Calculated properties

Q: What does transition-state theory on HSE06-D3(BJ)//r²SCAN+rVV10 give for bis(ethylcyclopentadienyl)ruthenium adsorbed on a full inhibitor layer of hexamethyldisilazane (bound by SiMe3(NHSiMe3) + H* → SiC3H9* + SiC3H11N; 0.7 per nm²) on methylated amorphous SiO2 (a model of SiOCH), with 2.8 Si-CH3 and 1.4 OH per nm² (1.45 nm² cell) (remark: not checked against measurements; one patch of a glass that a learned potential made; the slab may have a lower form; with estimated vibrations)?
A: The Arrhenius desorption activation energy of the intact molecule at 250 °C is 0.73 eV, the lg(k_des/s⁻¹), molecular desorption, T = 150 °C is 9.5, the lg(k_des/s⁻¹), molecular desorption, T = 250 °C is 11.2 and the lg(k_des/s⁻¹), molecular desorption, T = 350 °C is 12.3.